Simulation summary

We ran derived from AMSET without the carriers' screening of phonons (r2SCAN's bands fitted to HSE06's, with spin-orbit coupling), and from the phonons' Boltzmann equation (r2SCAN+rVV10) on calcium bismuth oxide (CaBi2O4) [#12] and found that its peak n-type ZT at 900 K with the lattice thermal conductivity scaled from 300 K is 0.16.
When a (110) slab of thallium cadmium tin telluride (Tl2CdSnTe4) [#121] is calculated with r2SCAN, the ionization potential is 4.7 eV.
We ran r2SCAN+rVV10 on Y5Cu2Te2 [Cmce] and found that its K0 is 63 GPa.
When beryllium tin antimonide (BeSnSb2) [#122] is calculated with HSE06, the electron complexity factor (HSE06) is 2.4, the HSE06 electron effective mass along the lightest direction is 0.22 m_0, the maximum eigenvalue of the electron effective mass tensor at the HSE06 level is 0.76 m_0, the minimum same-k energy spacing from the lowest conduction band to the next near the conduction band minimum in HSE06 is 0.00 eV, the assured n-type complexity factor calculated with the HSE06 hybrid functional is 2.4 and the assured electron density-of-states effective mass (HSE06) is 0.52 m_0.
We ran r2SCANh on lead nickel vanadate (PbNi2V2O8) [#110] and found that its E_f is -2.1 eV/atom.
We ran r2SCAN on a (100) slab of magnesium tin selenide (Mg2SnSe4) [#62] and found that its γ_surf is 0.3 J/m2.
When Sc2SiS [#141] is calculated with r2SCAN, the shear modulus is 58 GPa and the E-modulus is 143 GPa.
We ran HSE06 on strontium orthostannate (Sr2SnO4) [#64] and found that its volume per atom is 15 Å³/atom.
We ran r2SCANh on ZnAlSbTe [Pmn21] (remark: without LO-TO splitting) and found that its maximum zone-center phonon frequency (no LO-TO splitting) is 339 cm^-1.
When thulium manganese oxide (TmMn2O6) [#162] is calculated with r2SCAN, the E_f is -2.4 eV/atom.
When hafnium indium nitride (Hf2InN) [#194] is calculated with the Boltzmann equation for a metal (r2SCAN, scaled by Ziman's formula, with PBEsol's spin-orbit correction), the ρph(77 K) from Ziman's resistivity formula is 4.10 μΩ cm.
When ZrSnTe [P4/nmm] is calculated with the Boltzmann equation for a metal (r2SCAN, scaled by Ziman's formula, with PBEsol's spin-orbit correction), the phonon-limited resistivity at 77 K from the Ziman formula (r2SCAN, including any spin-orbit correction) is 6.11 μΩ cm.